crystal	space group	case	functional	remark	result
TiCoNi₂Al₂	-	(010) film, about 12 Å thick (on the ordered crystal's own axes), with Si for the outermost Al	DFT-HSE06	-	electronic density of states near the Fermi level (within about 0.2 eV) 0.405 states/eV per atom
CrRu₅Al₄	P4/mmm, no. 123	-	DFT-PBEsol	-	electronic density of states near the Fermi level (within about 0.2 eV) 0.742 states/eV per atom; spin polarisation of the electronic states near the Fermi level 18.29 %; largest atomic spin magnetic moment 1.127 μB
ScTi3	Cmcm	(001) surface, 9.3 Å film	DFT (LDA)	-	electronic density of states near the Fermi level (within about 0.2 eV) 1.580 states/eV per atom
Ir₂Rh	-	(001) film, about 11 Å thick	HSEsol	-	electronic density of states near the Fermi level (within about 0.2 eV) 0.873 states/eV per atom
VPd₂NiGe₂(0 0 1) slab	P-4m2, no. 115	19.9 Å film	DFT-r2SCAN	-	electronic density of states near the Fermi level (within about 0.2 eV) 0.530 states/eV per atom; spin polarisation of the electronic states near the Fermi level -38.37 %; largest atomic spin magnetic moment 1.874 μB
Ti₂Co(0 0 1) slab	I4/mmm, no. 139	9.5 Å film	DFT-PBEsol	-	electronic density of states near the Fermi level (within about 0.2 eV) 1.393 states/eV per atom
VPtB(1 0 0) slab	Cmcm, no. 63	9.3 Å film	SOGGA	-	electronic density of states near the Fermi level (within about 0.2 eV) 0.704 states/eV per atom
TaW4Mo5	P4/mmm	(101) surface, 9.3 Å film	DFT-HSE06	doubtful	electronic density of states near the Fermi level (within about 0.2 eV) 0.598 states/eV per atom